First-principles data

compound & space group & case & method & remark & result \\
\hline
NO adlayer on the Al-terminated Al$_3$Ti (110) facet & - & surface cell area 1.4 nm² & rev-vdW-DF2 & - & WF at 0.7 per nm² 4.29 eV; average Bader charge per adsorbate at a coverage of 0.7 nm⁻² -2.32 e \\
reaction Zr(cyclo[CCHCHCHCH])(N(CH3)2)3* → Zr(N(CH3)2)3* + cyclo[CCHCHCHCH]* on Si-terminated ZrSi2(021) (axes c < a < b) & - & - & harmonic transition-state theory on rev-vdW-DF2 & this method missed its lab check on barriers & log10(k$_f$/s⁻¹) at 200 °C 1.9; log10(k$_f$/s⁻¹) at 300 °C 4.0; log10(k$_f$/s⁻¹) at 400 °C 5.5; common logarithm of the rate constant of the back reaction in s⁻¹ per site, at 300 °C and unit coverages 2.3 \\
P21/c Hf$_{0.5}$Zr$_{0.5}$O$_2$ co-doped with 6.25% La and 3.12% Ge on the cation sublattice, charge-compensated by vacancies on 1.56% of O sites & - & fully relaxed Zr$_{15}$Hf$_{14}$La$_2$GeO$_{63}$ supercell, one special quasi-random structure & r2SCAN+rVV10 & not checked against measurements & shortest axis of the pseudocubic unit cell 5.141 Å; median of the three pseudocubic lattice parameters 5.206 Å; largest pseudocubic lattice parameter 5.320 Å \\
the reaction SiHI2* → SiHI* + I* on Si-terminated tetragonal WSi2(112) & - & - & harmonic transition-state theory on rev-vdW-DF2 & this method missed its lab check on barriers; the path may rise further; only an estimate, as no saddle converged & log10(k$_f$/s⁻¹) at 200 °C 8.5; log10(k$_f$/s⁻¹) at 300 °C 9.1; log10(k$_f$/s⁻¹) at 400 °C 9.6; common logarithm of the rate constant of the back reaction in s⁻¹ per site, at 300 °C and unit coverages 4.4 \\
silicon (Si) & Fd$\bar{3}$m & undissociated screw dislocation with interstitial H at its core,, Burgers vector 1/2⟨110⟩, line along ⟨110⟩, core structure: glide set, reconstructed with a double period, one defect per 15.4 Å of line & r²SCAN & - & H nearest-neighbour distance at the dislocation core (q = +1) 1.73 Å; Löwdin charge on H at the dislocation core in charge state +1 -0.09 e; core-centre distance of the minimum-energy site, charge +1 0.6 Å; excess Voronoi cell volume in the defect-free core at its preferred segregation site (charge state +1) 2.9 % \\
pristine Ru(0001) & - & surface Ru atom (bonded to 9 Ru, and to C of the adsorbate; 0.1 Å above the adsorbate-free surface's top heavy atom; one of 3 alike) beside intact adsorbed CF, adsorbed at an areal density of 0.99/nm² & r2SCAN+rVV10 & - & d$_{min}$(Ru–Ru) 2.61 Å; largest bonded Ru–Ru distance 2.83 Å; substrate–adsorbate bond distance d(Ru–C) 2.01 Å \\
c-boron nitride & - & iron atom occupying a boron lattice site, charge q = 0, 2S = 5, n$_{def}$ = 1×10²⁰ cm⁻³ & PBEsol (partly with r2SCAN force constants) + T-matrix and Boltzmann transport & the same calculation in r2SCAN missed its lab check; leaves out scattering by the defect's spin or reorientation & lattice thermal conductivity (LTC) at T = 200 K 549 W/(m·K); lattice thermal conductivity (LTC) at T = 400 K 312 W/(m·K); lattice thermal conductivity (LTC) at T = 600 K 263 W/(m·K) \\
gas-phase reaction SiPh(OMe)3 + HF → SiF(OMe)3 + C6H6 & - & - & transition-state theory on ωB97M(2)//PBE0-D3(BJ) & not checked against measurements; the barrier from the reactants' complex may be much higher & decadic logarithm of the rate per molecule (s⁻¹) at T = 200 °C with 100 Pa of the co-reactant -12.1; decadic logarithm of the rate per molecule (s⁻¹) at T = 300 °C with 100 Pa of the co-reactant -9.6; decadic logarithm of the rate per molecule (s⁻¹) at T = 400 °C with 100 Pa of the co-reactant -7.8 \\